DFT results

Formula & System & Theory & Remark & Result \\
\hline
N at the Ir/TaN coincidence phase boundary, (111) plane of Ir against the Ta-terminated (0001) plane of WC-type TaN & one solute atom per 1.02 nm², with TaN strained 2.7% and 2.7% to fit a 16:13 surface-cell match at 13.9° rotation & r²SCAN & not checked against measurements; an idealized interface, with no sites tried inside the TaN; the host has moments that may be an artifact; the conductor would break within itself first & free-surface segregation energy from an interstitial site in bulk Ir (negative if bound) (solute on the Ir fracture surface) -3.08 eV \\
nitrogen at the Σ5 (001) twist grain boundary in face-centered cubic iridium & 1 solute atom per 0.74 nm² & r²SCAN & not checked against measurements & free-surface segregation energy from an interstitial site in bulk Ir (negative if bound) (solute at its most stable site on either fracture surface) -3.03 eV \\
N at the coincidence-lattice interface between Ir(111) and Si-terminated 3C-SiC(111) & one solute atom per 0.77 nm², with SiC strained 1.9% and 1.9% to fit a 4:3 surface-cell match at 30° rotation & r²SCAN & not checked against measurements; an idealized interface, with no sites tried inside the SiC; the conductor would break within itself first; includes a transfer of charge that parted faces wouldn't have & free-surface segregation energy from an interstitial site in bulk Ir (negative if bound) (solute on the SiC fracture surface) -3.85 eV \\
H at the coherent interface of Ir(111) with Ru(0001) & one solute atom per 0.77 nm², matched at 1:1 surface cells, rotated by 0°, Ru strained by 0.5% and 0.5% & r²SCAN & not checked against measurements; an idealized interface, with no sites tried inside the Ru; the conductor would break within itself first & free-surface segregation energy from an interstitial site in bulk Ir (negative if bound) (solute on the Ir fracture surface) -1.62 eV \\